Simulation summary

We ran rev-vdW-DF2 on the (10-10) face of HfTiSi (P-62m) (12.0 Å thick) and found that its calculated band gap is 0.00 eV.